- Ta5Pt in Cmmm: EAM (force field) B_0 189 GPa
- BaAgSO in Pmmm: DFT-r2SCAN DOS within ~0.4 eV of E_F 0.347 states/eV per atom, highest Γ-point phonon frequency of the simulation cell 389.0 cm⁻¹